Simulation summary

Within r²SCAN, a (102)-oriented tetragonal CuHg$_2$BSe$_4$ surface [I$\bar{4}$] (terminated by half a layer of Se, with CuHg$_2$BSe beneath and, on the other side, terminated by half a layer of Se, with 2 Se beneath) is found to have a mean surface energy γ of 0.34 J/m² and an average isotropic surface stress (positive = tensile) of 0.2 N/m.